Computed values

r²SCAN+rVV10 run on Fd-3m NdMg2(100) on Fm-3m YSe(100) finished: ideal work of separation = 1.03 J m⁻², shortest nearest-neighbor distance across the interface = 2.88 Å, contact potential Vc = 0.38 eV
r²SCAN+rVV10 run on I4/mcm Co2B(101) on P63/mmc BN(0001) (remark: this method failed a lab check: work of separation) finished: ideal work of separation = 0.52 J m⁻²
r²SCAN+rVV10 run on Co2MnGa(111) with a PdTe2(0001) overlayer finished: ideal work of separation = 3.62 J m⁻², shortest nearest-neighbor distance across the interface = 2.50 Å, contact potential Vc = 0.64 eV
r²SCAN+rVV10 run on BeSe(110) with a RbLaS2(10-14) overlayer finished: ideal work of separation = 0.35 J m⁻², shortest nearest-neighbor distance across the interface = 2.05 Å, interface dipole potential = -0.94 eV